| formula | symmetry | case | method | remark | result |
|---|---|---|---|---|---|
| SnGeO3 | P21/c | sheet, 2 layers | rVV10 | - | effective mass of electrons 0.71 m_e |
| Li2O | Pnma | - | r2SCAN meta-GGA | - | a-axis lattice constant 5.054 Å; cell length b 3.085 Å; c-axis length 5.820 Å |
| spodumene (LiAlSi₂O₆) | - | (001) face, film thickness 7.4 Å | r2SCAN meta-GGA | - | calculated minimum vertical band gap 3.821 eV |
| Br4 Ca1 Tl2(100) surface | C2/m | film thickness 18.3 Å | r²SCAN+SOC | - | ionization energy 6.45 eV |
| gallium(III) oxide (Ga₂O₃) | Pbcn | (100) face, film thickness 3.7 Å | DFT (PBEsol) | - | γ_surf 1.30 J/m² |
| scandium tribromide (ScBr₃) | R3̄ | two-dimensional structure, 3-layer slab | HSE12 | - | EA 3.54 eV |
| Se4 Sn1 Zn2 | I4̄2m | Sb incorporated on the Sn sublattice (SbSn), 1 out of 5 | r²SCAN+D3(BJ)-ATM | doubtful: it includes the strain energy of another functional's geometry | ΔE_sub 1.50 eV |
| Ge3Si2C | Cm | - | N12 | - | density of electronic states g(E) within roughly 0.4 eV on either side of the Fermi level 0.085 states/eV per atom |
| As1 Ga1 S1 Zn1(112̄0) surface | R3m | film thickness 13.7 Å | r2SCAN meta-GGA | - | EA 3.66 eV |
| As4 Au1 La2 Pd3 | P4̄m2 | neutral Au antisite on the Pd site (AuPd) (4-fold site), supercell size: 30 atoms, reference: pure elements | r²SCAN+D3(BJ)-ATM+SOC | doubtful: it includes the strain energy of another functional's geometry | formation enthalpy 0.78 eV |
| Co1 Si1 Zr2(010) surface | Pmc2₁ | film thickness 10.6 Å | HSE06 hybrid DFT | - | work function Φ 3.70 eV |
| Al1 Ti2 W1(110) surface | Fm3̄m | film thickness 4.5 Å | HSE06 hybrid DFT | - | density of electronic states g(E) within roughly 0.2 eV on either side of the Fermi level 0.998 states/eV per atom |
| Sr2La2O5 | Cmce | (001) surface, 10.2 Å film | r²SCAN+D3(BJ)-ATM | - | ionization energy 3.97 eV |
| Si3As4 | P-43m | neutral As vacancy, 28-atom cell | DFT (PBEsol) | - | calculated E_LUMO − E_HOMO 0.000 eV |
| LiSnBr3 | P-1 | Se substituting for Br (next to 1 Li), 1 in 18 | r2SCAN meta-GGA | - | net magnetic moment of the simulation cell (spin only) 1 μ_B; maximum local spin moment 0.250 μ_B |
| Nb1 S6 Sn2 | R3̄ | - | rVV10 | - | elastic modulus C33 32.61 GPa; elastic modulus C44 9.68 GPa; Voigt-Reuss-Hill Poisson ratio ν_VRH 0.272 |